Computed values

bare Ru(0001), H2 adsorbed on a full inhibitor layer of butyltrihydroxysilane (bound by Si(nBu)(OH)3 → SiC4H11O3* + ½ H2; 5.1 per nm²), 1.57 nm² cell / optB88-vdW//r²SCAN+rVV10 (remark: r2SCAN+rVV10 missed its lab check on layers' densities and losses) / molecular adsorption energy, E(surface + molecule) − E(surface) − E(molecule): -0.05 eV
amorphous MoO3 with 4.1 OH/nm² (model of the native oxide on Mo), bis(ethylcyclopentadienyl)ruthenium adsorbed on a full inhibitor layer of ethanol (bound by EtOH + OH* → C2H5O* + H2O; 3.4 per nm²), less one molecule per cell,, 1.46 nm² cell / transition-state theory on optB88-vdW//r²SCAN+rVV10 (remark: not checked against measurements; one patch of a glass that a learned potential made; the adsorbed precursor is ionized, so this holds only at about one per cell; with estimated vibrations) / Arrhenius parameter Ea of molecular desorption at 250 °C: 1.22 eV / base-10 logarithm of the rate constant for desorption of the intact molecule in s⁻¹ at 150 °C: 3.7 / base-10 logarithm of the rate constant for desorption of the intact molecule in s⁻¹ at 250 °C: 6.5 / base-10 logarithm of the rate constant for desorption of the intact molecule in s⁻¹ at 350 °C: 8.3
amorphous SiO2 with 4.1 OH per nm², reaction Mo(MeCp)(CO)2(NO) → Mo(MeCp)(CO)(NO)* + CO (Mo(MeCp)(CO)2(NO) = dicarbonyl(methylcyclopentadienyl)(nitrosyl)molybdenum) at a full inhibitor layer of acetic acid (bound by AcOH + OH* → C2H3O2* + H2O; 3.4 per nm²), less one molecule per cell,, 1.45 nm² cell, gas at 10 Pa / transition-state theory on rev-vdW-DF2//r²SCAN+rVV10 (remark: not checked against measurements; an unconfirmed saddle; one patch of a glass that a learned potential made; the slab has a lower form; with estimated vibrations) / log10(r_net / s⁻¹) per site at 150 °C, competing reactions neglected: -16.8 / log10(r_net / s⁻¹) per site at 250 °C, competing reactions neglected: -14.0 / log10(r_net / s⁻¹) per site at 350 °C, competing reactions neglected: -12.1
clean copper (110) surface, reaction HfCl4 → HfCl3* + Cl* at a full inhibitor layer of (dimethylamino)trimethylsilane (bound by SiMe3(NMe2) → SiC5H14N* + ½ H2; 1.9 per nm²), 1.08 nm² cell, gas at 10 Pa / transition-state theory on optB88-vdW//r²SCAN+rVV10 (remark: not checked against measurements; from a constrained structure, not a true saddle; the inhibitors move aside, over an unknown barrier; with estimated vibrations) / log10 of the first-order rate constant for reaction of the adsorbed species, in s⁻¹, at 250 °C: 7.6
amorphous Al2O3 with 7.2 OH per nm², reaction O-H* + InMe3 → O-InMe2* + CH4 (InMe3 = trimethylindium) at a full inhibitor layer of aniline (bound by aniline + OH* → C6H6N* + H2O; 4.5 per nm²), less one molecule per cell,, 1.11 nm² cell, gas at 10 Pa / transition-state theory on HSE06-D3(BJ)//r²SCAN+rVV10 (remark: not checked against measurements; one patch of a glass that a learned potential made; the slab has a lower form; with estimated vibrations) / log10(r_net / s⁻¹) per site at 150 °C, competing reactions neglected: -6.1 / log10(r_net / s⁻¹) per site at 250 °C, competing reactions neglected: -5.6 / log10(r_net / s⁻¹) per site at 350 °C, competing reactions neglected: -5.2
clean tungsten (110) surface, tris(tert-butoxy)(hydroxy)silane adsorbed on a full inhibitor layer of butanethiol (bound by BuSH → C4H9S* + ½ H2; 6.1 per nm²), 1.48 nm² cell, gas at 10 Pa / transition-state theory on r²SCAN+rVV10 (remark: not checked against measurements; with estimated vibrations) / log₁₀ of the equilibrium fractional surface coverage of the undissociated molecule at 250 °C, reactions excluded: -10.5
clean TiN(100) surface, Mo(CO)6 adsorbed on a full inhibitor layer of CF3COOH (bound by CF3COOH → C2O2F3* + ½ H2; 5.6 per nm²), less one molecule per cell,, 1.78 nm² cell, gas at 10 Pa / transition-state theory on optB88-vdW//r²SCAN+rVV10 (remark: not checked against measurements; with estimated vibrations) / log₁₀ of the equilibrium fractional surface coverage of the undissociated molecule at 250 °C, reactions excluded: -4.8
non-crystalline HfO2 with 6.7 surface OH groups per square nanometer, reaction [C3H4F3S]* + HfCl4 → Cl* + [C3H4F3S]HfCl3 at a full inhibitor layer of CF3C2H4SH (bound by CF3C2H4SH + OH* → C3H4SF3* + H2O; 3.3 per nm²), 1.19 nm² cell, gas at 10 Pa / transition-state theory on optB88-vdW//r²SCAN+rVV10 (remark: not checked against measurements; from a constrained structure, not a true saddle; in the adsorbed product the ligand only bridges to the surface; one patch of a glass that a learned potential made; the constraint may raise the top; the products lie above the transition state; the separated products may be too high; with estimated vibrations) / log10(r_net / s⁻¹) per site at 150 °C, competing reactions neglected: 1.5 / log10(r_net / s⁻¹) per site at 250 °C, competing reactions neglected: 2.5 / log10(r_net / s⁻¹) per site at 350 °C, competing reactions neglected: 2.2
clean molybdenum (110) surface, reaction Hf(MeCp)2Me2 → HfC12H13* + H* + CH3* + CH3* (in which further bonds part too; Hf(MeCp)2Me2 = dimethylbis(methylcyclopentadienyl)hafnium), 1.12 nm² cell / r²SCAN+rVV10 (remark: crowded by its periodic images; other bonds change too) / net Bader charge of the reacting Mo atom at the TS: 0.25 e / net Bader charge of the reacting C atom at the TS: -0.42 e / net Bader charge of the reacting H atom at the TS: -0.16 e
Rh(111) (bare) versus SiOCH, represented by methylated amorphous SiO2 with 2.8 Si–CH3 and 1.4 OH per nm², initial uptake of bis(ethylcyclopentadienyl)ruthenium with no inhibitor, precursor at 10 Pa / transition-state theory on r²SCAN+rVV10 (no better than guessing on published processes) (remark: this method missed its lab check on sticking probabilities; first steps on ideal surfaces, not a film's selectivity; one patch of a glass that a learned potential made; the slab may have a lower form; this approach missed its lab check on selectivity; uptake on Rh(111) may be too high; uptake on SiOCH may be too high) / log10 of the Rh(111)/SiOCH uptake rate ratio at 250 °C: 18.6 / log10 of the Rh(111)/SiOCH uptake rate ratio at 350 °C: 15.6
Cu2O(100) with 5.6 bridging OH per nm² (a model of copper's native oxide), reaction O-H* + HfCl4 → O-HfCl3* + HCl at a full inhibitor layer of acetylacetone (enol) (bound by Hacac + OH* → C5H7O2* + H2O; 2.8 per nm²), less one molecule per cell,, 1.43 nm² cell, gas at 10 Pa / transition-state theory on rev-vdW-DF2//r²SCAN+rVV10 (remark: not checked against measurements; the inhibitors move aside, over an unknown barrier; with estimated vibrations) / log10(r_net / s⁻¹) per site at 150 °C, competing reactions neglected: 0.3 / log10(r_net / s⁻¹) per site at 250 °C, competing reactions neglected: 2.7 / log10(r_net / s⁻¹) per site at 350 °C, competing reactions neglected: 3.7
Si0.5Ge0.5(100)-(2×1):H (1 H per dimer atom), reaction Si-H* + HfCp(NMe2)3 → Si-Hf(C5H5)(NMe2)2* + HNMe2 (HfCp(NMe2)3 = (cyclopentadienyl)tris(dimethylamido)hafnium), 1.22 nm² cell / rev-vdW-DF2//r²SCAN+rVV10 (remark: r2SCAN+rVV10 missed its lab check on barriers; one random arrangement of the alloy) / reaction barrier from the adsorbed state: 0.55 eV / saddle-point energy relative to the isolated reactants: -0.08 eV